{"compound": "AgAlSe2O8", "space_group": "C2/m", "method": "SevenNet-0 (machine-learned potential)", "bulk modulus [GPa]": 35}
{"compound": "TaNb", "space_group": "Cmmm", "method": "PET-OMAD-S (machine-learned potential)", "bulk modulus [GPa]": 161}